formula; symmetry; theory; remark; enthalpy of mixing ΔH_mix from the C2/m end members LaY5N6 and LaLu5N6 [meV/atom]
LaY3Lu2N6; C2, no. 5; WC; doubtful: it includes the strain energy of another functional's geometry; 5.627